When W<sub>2</sub>Te<sub>3</sub>Se (Cm) is calculated with optB88-vdW (remark: doubtful: it includes the strain energy of another functional's geometry), the heat of formation is -0.08 eV per atom.